Simulation summary

ScHfIr2 [P4/mmm] by PET-MAD-S 1.6 (machine-learned potential) -> elastic constant C44 73.62 GPa, Poisson's ratio (Hill average) 0.339, longitudinal speed of sound in a polycrystal 3.991 km/s, transverse speed of sound in a polycrystal 1.972 km/s, elastic Debye temperature 255.4 K